{"formula": "monoclinic Ta₂Te₃ (tantalum telluride)", "sg": "C2/m", "case": "(20-1) face", "xc": "r2SCAN+rVV10", "surface energy [J/m2]": 0.19}
{"formula": "tetragonal Cd₃Mn₂Te₅ (cadmium manganese telluride)", "sg": "I-4m2", "case": "(101) face", "xc": "r2SCAN", "surface energy [J/m2]": 0.37}
{"formula": "monoclinic Tb₅Te₆ (terbium telluride)", "sg": "C2/m", "case": "(010) face", "xc": "r2SCAN+rVV10", "surface energy [J/m2]": 0.54}
{"formula": "orthorhombic Sr-Au-Zn compound Sr₂Au₅Zn₅ (112)", "sg": "Pmmm", "xc": "r2SCAN", "surface energy [J/m2]": 0.89}
{"formula": "orthorhombic AsClF₂ (120)", "sg": "Ama2", "xc": "r2SCAN", "surface energy [J/m2]": 0.05}
{"formula": "SrNiSn2", "sg": "Cmcm", "case": "(100) surface, no spin", "xc": "r2SCAN+rVV10", "surface energy [J/m2]": 1.00}
{"formula": "orthorhombic strontium tetraborate (111)", "sg": "Pmn2₁", "xc": "r2SCAN+rVV10", "surface energy [J/m2]": 1.42}
{"formula": "Pd8AuTe2", "sg": "Pnma", "case": "(100) surface", "xc": "r2SCAN", "surface energy [J/m2]": 0.95}
{"formula": "triclinic BeLiBO₃ (001)", "sg": "P-1", "xc": "r2SCAN", "surface energy [J/m2]": 0.30}
{"formula": "Hf5TiC5", "sg": "C2/m", "case": "(010) surface", "xc": "r2SCAN", "surface energy [J/m2]": 1.70}
{"formula": "rhombohedral Ca₂AsCl (0001)", "sg": "R-3m", "xc": "r2SCAN+rVV10", "surface energy [J/m2]": 0.46}
{"formula": "L12 Rh₃Hf (100)", "xc": "r2SCAN", "surface energy [J/m2]": 2.56}
{"formula": "triclinic FeGe₃ (iron germanide)", "sg": "P-1", "case": "(001) face", "xc": "r2SCAN", "surface energy [J/m2]": 0.67}
{"formula": "trigonal BaSiTeO₆ (11-22)", "sg": "P312", "xc": "r2SCAN", "surface energy [J/m2]": 0.89}
{"formula": "Nb4W2Mo3", "sg": "P-3m1", "case": "(01-11) surface", "xc": "r2SCAN", "surface energy [J/m2]": 3.07}
{"formula": "orthorhombic Ti₄GaC₂ (titanium gallium carbide)", "sg": "Cmcm", "case": "(011) face", "xc": "r2SCAN+rVV10", "surface energy [J/m2]": 2.62}
{"formula": "monoclinic ordered CdSnAs₁.₅P₀.₅ (30-1)", "sg": "C2", "xc": "r2SCAN", "surface energy [J/m2]": 0.61}
{"formula": "tetragonal ordered HgSn₀.₅Ge₀.₅As₂ (114)", "sg": "I-4", "xc": "r2SCAN+rVV10", "remark": "perhaps lowered by a distortion", "surface energy [J/m2]": 0.66}
{"formula": "hexagonal CoAl₆Ge₂ (cobalt aluminum germanide)", "sg": "P-62m", "case": "(10-11) face, NM calculation", "xc": "r2SCAN", "surface energy [J/m2]": 1.00}
{"formula": "monoclinic ZnCu₂SiTe₂S₂ (20-1)", "sg": "C2", "xc": "r2SCAN", "surface energy [J/m2]": 0.49}
{"formula": "monoclinic Pr₃Si₂S₈I (101)", "sg": "C2/c", "xc": "r2SCAN+rVV10", "surface energy [J/m2]": 0.59}
{"formula": "monoclinic NaMnCl₄ (sodium manganese chloride)", "sg": "P2/c", "case": "(10-1) face", "xc": "r2SCAN+rVV10", "surface energy [J/m2]": 0.23}
{"formula": "MnP-type nickel monogermanide (011)", "case": "NM calculation", "xc": "r2SCAN", "surface energy [J/m2]": 1.32}
{"formula": "Hf6RePb2", "sg": "P-62m", "case": "(11-20) surface", "xc": "r2SCAN+rVV10", "surface energy [J/m2]": 1.74}